DFT results

With our DFT code (r2SCAN), we obtain for GaAs, doped with 10^18.3 cm⁻³ Zn, grown at 550 °C with anion share 0.6 and 10^−1 bar of hydrogen, annealed at 475 °C a log10 of the holes per cm³ of 18.30 and a supersaturation of -0.738 eV.
With VASP (PBEsol), we obtain for 4H-SiC:Al ([Al] = 10^19.7 cm⁻³, growth temperature 1800 °C, anion share 0.8) a log10 of the holes per cm³ of 18.98, an acceptor level of 0.160 eV and a supersaturation of -0.518 eV.
With our DFT code (r2SCAN), we obtain for SnSe, doped with 10^19.62 cm⁻³ Li, grown at 570 °C with anion share 1 a log10 of the holes per cm³ of 20.19, a log10 of the compensating charge per cm³ of 14.63, a log10 of the solubility per cm³ of 20.21 and a supersaturation of -0.133 eV.
With VASP (PBEsol with hybrid band edges), we obtain for cubic BN doped with beryllium to a concentration of 10^18.6 cm⁻³ and annealed at 700 °C after growth at 1700 °C, anion share 1 and a hydrogen pressure of 10^−0.5 bar (remark: hydrogen from H2 or its compound with the anion, whichever gives it the lower chemical potential) a log10 of the holes per cm³ of 16.24, an acceptor level of 0.378 eV and a supersaturation of 0.0602 eV.
Calculations on GaSe, doped with 10^17.9 cm⁻³ Zn and 10^20.7 cm⁻³ Te, grown at 900 °C with anion share 0.7 with VASP (PBEsol with hybrid band edges) yield a log10 of the holes per cm³ of 14.92 and a supersaturation of -0.255 eV.
Calculations on ZnTe, doped with 10^18 cm⁻³ P, grown at 1000 °C with anion share 0 with VASP (PBEsol with hybrid band edges) yield a log10 of the holes per cm³ of 17.86, an acceptor level of 0.0447 eV, a log10 of the solubility per cm³ of 19.54 and a supersaturation of -0.752 eV.
With VASP (PBEsol), we obtain for GaSb:Be (N_Be = 10^19.72 cm⁻³, T_growth = 500 °C, anion share = 0.8) a log10 of the holes per cm³ of 19.72, a log10 of the compensating charge per cm³ of 13.39, a log10 of the solubility per cm³ of 20.32 and a supersaturation of -0.284 eV.
With HSE06 defect energies with mass action, we obtain for WS2:Ta (N_Ta = 10^18.7 cm⁻³, T_growth = 700 °C, anion share = 0.1) a log10 of the holes per cm³ of 17.49, a log10 of the solubility per cm³ of 20.43 and a supersaturation of -0.812 eV.